First-principles data

According to r²SCAN, vanadium in Pm-3n has an energy of formation of 0.04 eV per atom.
At the GGA-PBEsol level, ε-tantalum mononitride in P-62m shows an energy of formation of -1.35 eV per atom. As measured, TaN (phase not stated) has a formation enthalpy of -58.2 kcal/mol, or -1.26 eV/atom (298 K).
At the r2SCAN+rVV10 level, In2Te5O13 in P-1 shows an energy of formation of -1.34 eV per atom.
According to r²SCAN, KBe4P3 in P4/mmm has an energy of formation of -0.47 eV per atom.
At the r²SCAN level, Al24Sr16AsO48Se3 in F-43m shows an energy of formation of -3.20 eV per atom.
At the r2SCAN+U level, MnZnSi2O6 in C2/c shows an energy of formation of -2.63 eV per atom.
At the r2SCAN+rVV10 level, antiperovskite SnLa3C shows an energy of formation of -0.63 eV per atom.
According to r2SCAN+U, NiMnF6 in R-3 has an energy of formation of -2.46 eV per atom.
At the r²SCAN level, Ni6Ca3SiB2 in R-3m shows an energy of formation of -0.41 eV per atom.
According to r²SCAN, Cs16BrF15 in Fm-3m has an energy of formation of -2.72 eV per atom.
At the r²SCAN level, Au5Sr in P6/mmm shows an energy of formation of -0.48 eV per atom.
According to r²SCAN, Ni15Fe2Y2 in R-3m has an energy of formation of -0.19 eV per atom.